Calculated properties

Within rev-vdW-DF2, ZnCl adsorbed on Zn-precovered Rh(111) with 11.9 Zn atoms per nm² (lateral cell area: 1.01 nm²) (remark: the surface itself rearranges) is found to have a shortest interfacial Zn–Rh bond, adsorbate Zn to surface Rh of 2.50 angstrom, a shortest Zn(adsorbate)–Zn(surface) bond length of 2.90 angstrom, a shortest interfacial Cl–Zn bond, adsorbate Cl to surface Zn of 2.36 angstrom and a length of the Zn–Cl bond in the adsorbed state of 2.36 angstrom.